DFT results

| crystal | system | theory | remark | mean radius R1 of the first coordination shell of N [Å] | min. NN distance of N [Å] | largest first-shell N–neighbor separation [Å] | off-centre displacement of nitrogen [Å] | net magnetic moment per dopant [Bohr magnetons] | average nearest-neighbor distance of the replaced atom in the undoped crystal [Å] |
|---|---|---|---|---|---|---|---|---|---|
| 4H-SiC (P63mc) with a substitutional N concentration of 1.3×10²¹/cm³ (2.78% of Si lattice sites) | periodic array of neutral dopants, site beside 4 C (quasi-cubic), at the undoped r2SCAN lattice, site symmetry m | DFT (r2SCAN) | not checked against measurements; another form is close in energy, and other methods may prefer it | 1.802 | 1.593 | 2.412 | 0.30 | 1 | 1.885 |